Computed values

a-InZnO (In:Zn = 5:1), O atom (bonded to 4 In; 3.31 Å from the defect) at interstitial H (charge -1; as H on metal; nearest metals Zn at 1.8 Å, In at 2.0 Å, In at 3.3 Å, In at 3.3 Å and In at 3.4 Å); HSE06 on r²SCAN geometries (remark: such values missed their lab check; a learned potential made the glass; usually not the lowest form at this charge); ¹⁷O quadrupolar coupling constant C_Q -2.10 MHz
protonolysis reaction NbCl<sub>5</sub>(g) + HBr(g) → NbBrCl<sub>4</sub>(g) + HCl(g); PBE0-D3(BJ)//ωB97X-D3(BJ) (remark: the same calculation in ωB97M-V missed its lab check on transition metals' reaction enthalpies); ΔH<sub>rxn</sub> at 298 K -2.1 kJ mol⁻¹
isomerization of the cyclic adsorbate cyclo[CCCHCH(O)CH]* to ring-opened CHCCCHCHO* on Rh(100); rev-vdW-DF2; carbon–carbon distance in the transition structure (bond being broken) 2.27 Å; TS imaginary mode frequency with a frozen slab (absolute value) 396 cm-1; net Bader charge of the adsorbate at the transition state -0.72 e; ZPE correction to E<sub>a</sub>,fwd -0.11 eV
argutite (germania), (F<sub>O</sub>–N<sub>O</sub>) defect complex, charge +1, spin 1/2, about C2v symmetry, nucleus: F with 3 Ge at 2.01 to 2.07 Å, part of the defect, 2.46 Å from the atom with the most spin; r²SCAN on HSE06 geometries; Voronoi atomic spin population ρ -0.003 electrons
I loss from adsorbed CH<sub>3</sub>CH<sub>2</sub>I to give C<sub>2</sub>H<sub>5</sub>* and I* on Ir(111) after preadsorption of 1.9 C5H5 per nm², 1.61 nm² cell; r²SCAN+rVV10//rev-vdW-DF2 (remark: the same calculation in rev-vdW-DF2 missed its lab check on clean surfaces' barriers; the layer has a lower arrangement that the search missed; any barrier to entering the layer is left out; further bonds break past the saddle); transition-state energy referenced to the vapor-phase reactant -0.85 eV
monoclinic hafnia (space group P2<sub>1</sub>/c), (Nb<sub>Hf</sub>–V<sub>O</sub>) defect complex, charge +2, spin 1/2, on the O site with 3 Hf at a mean 2.08 Å, about C1 symmetry, nucleus: Nb with 6 O at 1.92 to 2.24 Å, part of the defect and with the most spin; PBEsol on HSE06 geometries (remark: not checked against measurements); C<sub>Q</sub>(⁹³Nb) 78.2 MHz
low-cristobalite SiO<sub>2</sub>(101) (single-silanol coverage: 4.9 nm⁻²), band of the Si-O stretch of OH bonded to Si (mixed with the motion of the slab's own bonds; bend of OH bonded to Si; the higher in wavenumber of 2 such; 6 modes per cell) at the reacting site before the step O-MoOCl3* + H2O → O-MoOCl2(OH)* + HCl (earlier: MoOCl4 binds at O-H and loses Cl as HCl), 1.6 nm² cell; r²SCAN+rVV10 (remark: such values missed their lab check in r2SCAN+rVV10); harmonic frequency ω of the band's lowest-frequency mode 938 cm-1; max. harmonic freq. in the band 989 cm-1; harmonic frequency (E ⊥ surface) 978 cm-1; infrared absorption wavenumber (harmonic approx., in-plane field) 964 cm-1
A-lanthana, Sb<sub>La</sub> center, net spin 0 μB at charge +2 and 1 μB at charge +1, in a metastable form at charge +2; DD-r²SCAN (remark: one charge is never the lowest (negative U); such values missed their lab check); emission bandwidth at 0 K for electron capture by a center of charge +2 0.57 eV
beta-gallium(III) oxide (space group C2/m), (N<sub>O</sub>–Zr<sub>Ga</sub>) defect complex, in its lowest form at each charge; HSE06 (remark: the pair may not be bound; not checked against measurements); P<sub>min</sub> (q = +2, E<sub>F</sub> at VBM), lowest principal value of the elastic dipole tensor P<sub>ij</sub> (P > 0 for expansion) -0.5 eV; middle eigenvalue of the elastic dipole tensor, charge state +2, E<sub>F</sub> at the valence band maximum (positive for lattice expansion) 16.5 eV; highest elastic dipole principal value for the defect with charge +2, Fermi level at the top of the valence band (expansion positive) 17.8 eV
InGaZnO<sub>4</sub> (IGZO) (space group P2/m), (W<sub>In</sub>–Zn<sub>Ga</sub>) defect complex, Ga and Zn ordered in rows, charge +1, spin 1/2, on the In site with 6 O at a mean 2.19 Å, about C1 symmetry, nucleus: Ga with 5 O at 1.86 to 2.12 Å, 3.64 Å from the atom with the most spin; DD-PBE0 on HSE06 geometries (remark: the isotropic part lacks core polarization); ⁶⁹Ga isotropic hyperfine coupling 32.0 MHz; b(⁶⁹Ga) (axial hf term, A∥ = a + 2b) 1.41 MHz
a-InZnO (In:Zn = 1:2), O atom (bonded to 2 In and 2 Zn; 3.92 Å from the defect) at an O vacancy (charge 0; the missing O was bonded to 5 Zn; nearest metals Zn at 1.7 Å, Zn at 1.8 Å, Zn at 2.0 Å, Zn at 2.1 Å and Zn at 2.5 Å); r²SCAN (remark: such values missed their lab check; a learned potential made the glass; it may ionize in a larger cell; the sign means little, as η is near 1); ¹⁷O quadrupolar coupling constant C_Q -0.72 MHz; asymmetry parameter of the nuclear quadrupole interaction 0.91
gas-phase oxidative addition of HBr to RhCl(CO)<sub>2</sub> to form RhHBrCl(CO)<sub>2</sub>; transition-state theory with Eckart tunneling on PBE0-D3(BJ)//ωB97X-D3(BJ) (remark: the same calculation in ωB97M-V missed its lab check on rates; overstated, as the saddle lies below the reactants; may be far slower at low pressure); log10 k at 100 °C (high-pressure limit, k in cm³ molecule⁻¹ s⁻¹) -9.6; log10 k at 200 °C (high-pressure limit, k in cm³ molecule⁻¹ s⁻¹) -9.8; log10 k at 300 °C (high-pressure limit, k in cm³ molecule⁻¹ s⁻¹) -10.2; log10 k at 400 °C (high-pressure limit, k in cm³ molecule⁻¹ s⁻¹) -10.6
Eu-doped polar orthorhombic HfO<sub>2</sub> (Pca2₁) with Eu on 18.8% of cation sites and charge-compensating vacancies on 4.69% of O sites, stress-free, one quasi-random Hf26Eu6O61 cell; HSE06 on r²SCAN+rVV10 geometries (remark: not checked against measurements; the polar phase is strongly distorted; a more distorted form of the stress-free polar phase is lower; 4f levels left out); theoretical bandgap energy (counting any defect levels) 5.58 eV
O vacancy with added F near the interface of nitrided SiO2 on the polar faces of 4H-SiC, 0.6 Å into the amorphous SiO2 from interface 2, the C face, (000-1), of 4H-SiC against nitrided SiO2; HSE06 (remark: one site in one model; its depth differs with its charge); total spin magnetisation in charge state 0 1 μB; F–Si bond length, the shortest bond of the F atom, in charge state 0 1.584 Å; IAO charge of the F atom, charge state 0 -0.54 e; largest local magnetic moment by Hirshfeld analysis, on C, charge state 0 0.64 μB
bare WC(0001), ending in W, ordered monolayer of the thiol C10H5F17S (R-SH → RS* + ½ H2, R = 1H,1H,2H,2H-perfluorodecyl); optB88-vdW on rev-vdW-DF2 geometries (remark: not checked against measurements; a small difference, which magnifies errors); reaction energy per additional molecule as coverage goes from 2.28 to 2.73 nm⁻² (negative if favourable) -3.7 eV; reaction energy per additional molecule as coverage goes from 2.73 to 3.42 nm⁻² (negative if favourable) -3.3 eV
elementary step *SiH<sub>3</sub>N(C(CH<sub>3</sub>)(NCH(CH<sub>3</sub>)<sub>2</sub>))(CH(CH<sub>3</sub>)<sub>2</sub>) → *SiH<sub>2</sub>N(C(CH<sub>3</sub>)(NCH(CH<sub>3</sub>)<sub>2</sub>))(CH(CH<sub>3</sub>)<sub>2</sub>) + *H on the Co/Si termination of CoSi<sub>2</sub>(110); r²SCAN+rVV10//rev-vdW-DF2 (remark: not checked against measurements; a lower, chelated state may have been missed); reaction energy at infinite separation of the adsorbed species -1.72 eV
amorphous indium gallium zinc oxide with an atomic ratio of In:Ga:Zn = 3:2:1, O atom (neighbours Ga at 1.87 Å (which has 3 O), In at 2.14 Å (5 O), In at 2.28 Å (6 O), In at 2.49 Å (5 O); 2.58 Å from the defect) at an O vacancy with one H 3.4 Å away (charge 0; as H on metal; the missing O was bonded to 2 In and 2 Ga; the metals nearest to the vacant site are Ga at 1.9 Å, In at 2.0 Å, Zn at 2.2 Å, Ga at 2.9 Å and Zn at 3.7 Å); r²SCAN (remark: not checked against measurements; a learned potential made the glass; this form is never the stable one in HSE06); Fermi contact coupling A<sub>iso</sub> of ¹⁷O -70.0 MHz; oxygen-17 principal hyperfine parameter A of smallest magnitude -45.0 MHz; principal value of A(¹⁷O) with the second-largest magnitude -46.0 MHz; principal value of A(¹⁷O) with the largest magnitude -119 MHz
excess In atom in non-crystalline Zr<sub>2</sub>Al<sub>2</sub>O<sub>7</sub>, mean over cells' lowest sites; HSE06 on r²SCAN geometries (remark: not checked against measurements; a learned potential made the glass); (+3/+1) CTL above the VBM 3.35 eV
SrHfO<sub>3</sub> perovskite (1 W_Hf + 1 Sr vacancy per 8 f.u.), lowest arrangement found, stress-free, space group P1, pseudocubic axes a ≤ b ≤ c; LDA (remark: not checked against measurements); lattice constant a 4.006 Å; b 4.013 Å; cell parameter along the c axis 4.031 Å; cell volume divided by the number of formula units 64.82 Å³; mean octahedron–anion–octahedron bond angle 158.8 degrees; max(abs(α − 90°), abs(β − 90°), abs(γ − 90°)) 0.2 degrees
amorphous indium gallium zinc oxide with an atomic ratio of In:Ga:Zn = 2:3:1, O atom (bonded to 2 In, 1 Ga and 1 Zn; 3.49 Å from the defect) at an O vacancy holding one H (charge +1; as H on metal; the missing O was bonded to 2 Ga and 1 Zn; nearest metals Ga at 1.7 Å, Ga at 1.7 Å, Zn at 2.6 Å, Ga at 3.5 Å and Zn at 3.5 Å); r²SCAN (remark: not checked against measurements; a learned potential made the glass; includes a lasting rearrangement of the glass; without the cell's charged background, about 0.2 eV higher per unit of positive charge; with the core hole its sign may differ); initial-state O 1s binding energy relative to the average for oxygen in the defect-free film -0.17 eV; change in the atom's initial-state O 1s binding energy on introducing the defect 0.13 eV
surface reaction Si<sub>2</sub>Cl<sub>6</sub>* → SiCl<sub>2</sub>SiCl<sub>3</sub>* + Cl* over IrSi(011), Si-terminated, axes b < a < c, with a preadsorbed F density of 5.1 per nm², 1.57 nm² cell; harmonic transition-state theory on rev-vdW-DF2 (remark: this method missed its lab check on clean surfaces' barriers; the saddle has no imaginary mode on a rigid slab; may be too fast, as any rise to the separated fragments isn't counted); decadic logarithm of the forward rate coefficient in s⁻¹ at 200 °C -3.1; decadic logarithm of the forward rate coefficient in s⁻¹ at 300 °C -0.6; decadic logarithm of the forward rate coefficient in s⁻¹ at 400 °C 1.2; log10 γ (reaction probability per gas-phase collision with the surface, no blocking by the layer, 300 °C) -13.7
isolated slab with 6 metal-atom layers built from bulk P21/c ZrO<sub>2</sub> in the (111) orientation, bare, doped with 2 La for Zr and 1 O vacancy per 49 Å² cell, dopants in the outermost cation layer; r²SCAN on r²SCAN+rVV10 geometries (remark: the same calculation in r2SCAN+rVV10 missed its lab check); segregation energy, E(La at site) − E(La at slab centre) -1.462 eV per La
rutile GeO2 (P42/mnm) with Sb on 4.17% of the Ge sites (1.5×10²¹ cm⁻³), periodic array of neutral dopants, at the undoped r2SCAN lattice, no spin-orbit coupling; TASK on r²SCAN geometries (remark: not checked against measurements); valence-band shift ΔE<sub>v</sub> relative to the undoped crystal, aligned at the host cores -0.070 eV; retained spectral weight at the valence band maximum (VBM) 99 %; fraction of the valence band edge state on antimony 0.0 %; host-core-aligned shift of the conduction band minimum (CBM) with doping -0.160 eV; Bloch character retained by the conduction band edge 98 %; Sb contribution to the conduction band minimum 6.7 %
lone Sn ad-atom on Cu(110); r²SCAN+rVV10 (remark: this method missed its lab check on metal adatoms); adsorption energy referenced to the isolated gas-phase atom (negative if bound) -4.417 eV
F on O's site in amorphous In2O3, at an O site originally bonded to In at 2.12 Å, In at 2.12 Å, In at 2.18 Å, In at 2.25 Å; r²SCAN (remark: a learned potential made the glass; not checked against measurements; one site in one model); Fermi level, counted upwards from the conduction band minimum, at which the ion takes two electrons and parts into a neutral O vacancy and a distant ion (charge +1) 1.28 eV
wurtzite GaN (space group P63mc), Ca on Ga's site next to Ge on Ga's site, charge 0, atom: N with 1 Ge at 1.83 Å, 2 Ga at 1.93 Å and 1 Ca at 2.25 Å, 1.8 Å from the defect; r²SCAN; ground-state partial charge on nitrogen from Bader analysis -1.67 e; change in N Bader charge relative to the perfect crystal -0.06 e
an O vacancy near the interface of amorphous HfO2 on monolayer WS2, 5.1 Å into the amorphous HfO2 from interface 2, at a site bonded to 3 Hf; HISS (remark: one site in one model; one charge is only metastable; the same calculation in HSE06 missed its lab check); trap level E<sub>t</sub>(+1/0) measured from E<sub>V</sub> of the WS<sub>2</sub> monolayer 2.51 eV
vacancy-mediated diffusion of substitutional Mo paired with a vacancy on the Al sublattice along the Σ3 (111)[1-10] symmetric tilt boundary of CsCl-type IrAl; r²SCAN (remark: not checked against measurements); migration barrier along [1-10] 2.14 eV; migration barrier along [11-2] 2.14 eV
Mg-doped InAlP<sub>2</sub> (P-4m2, 6.25% of Al sites substituted, 6.8×10²⁰ cm⁻³), ordered alloy, periodic array of neutral dopants, at the undoped r2SCAN lattice, no spin-orbit coupling; TASK on r²SCAN geometries (remark: the same calculation in HSE06 missed its lab check); m<sub>opt</sub> (pristine host, rigid-band model, equal hole density) 0.646 mₑ; unscreened plasma frequency ħω_p (rigid-band model of the undoped host, same hole density) 1.21 eV
Mo((CH<sub>3</sub>)<sub>3</sub>CN)2(N(CH<sub>3</sub>)<sub>2</sub>)2* → Mo((CH<sub>3</sub>)<sub>3</sub>CN)(N(CH<sub>3</sub>)<sub>2</sub>)2* + (CH<sub>3</sub>)<sub>3</sub>CN* on Mo(110) at an B precoverage of 24.0 nm⁻², 1.75 nm² cell; harmonic transition-state theory on rev-vdW-DF2 (remark: this method missed its lab check on clean surfaces' barriers; the saddle has no imaginary mode on a rigid slab; the surface itself rearranges; the search may have missed a lower arrangement of the layer; DFT didn't follow the whole path; may be too fast, as any rise to the separated fragments isn't counted); decadic logarithm of the forward rate coefficient in s⁻¹ at 200 °C 0.7; decadic logarithm of the forward rate coefficient in s⁻¹ at 300 °C 3.0; decadic logarithm of the forward rate coefficient in s⁻¹ at 400 °C 4.6; reactive sticking coefficient at 300 °C (log10) 0.0
C-doped cubic BN (F-43m) with 1.56% of the N sites substituted (1.3×10²¹ cm⁻³), periodic array of neutral dopants, at the undoped r2SCAN lattice, site symmetry 3m, no spin-orbit coupling; r²SCAN (remark: not checked against measurements; another form is close in energy, and other methods may prefer it); shift on doping of the fourth-lowest level into which the valence band edge splits (minority spin) 0.909 eV; spectral weight of the fourth-lowest level into which the valence band edge splits (minority spin) 12 %
AlN (aluminum nitride), (Y<sub>Al</sub>–Zr<sub>Al</sub>) defect complex, charge -1, spin 1, about Cs symmetry, nucleus: Zr with 5 N at 2.10 to 2.79 Å, part of the defect and with the most spin; HSE06 (remark: sensitive to the k-mesh); Voronoi atomic spin population ρ 0.909 electrons; integrated s spin density inside the atomic PAW sphere 0.061 electrons; atomic d spin population ρ<sub>d</sub> (PAW sphere) 0.570 electrons; f-orbital spin population in the atom's PAW sphere 0.002 electrons